First-principles data

According to r²SCANh, NaLi2MgAlS4 (Cc) has a calculated band gap of 4.83 eV.

According to GGA-PBE, Y₂RhAs (Cmcm, no. 63) has a calculated band gap of 0.00 eV.

According to DD-r²SCANH, K-dawsonite (potassium aluminum carbonate hydroxide) has a calculated band gap of 10.08 eV.

At the GGA-PBE level, CuPtO₂ (Pmna, no. 53) shows a calculated band gap of 0.21 eV.

According to HSE06, KCO2F (Cm) has a calculated band gap of 7.05 eV.

According to r²SCAN+U, Al2V3O6 (C2/m) has a calculated band gap of 2.20 eV.

According to HSE06, CeRuCuP₂ (P4/nmm, no. 129) has a calculated band gap of 0.00 eV.

At the r²SCAN level, HfAuIn (F-43m, no. 216) shows a calculated band gap of 0.51 eV.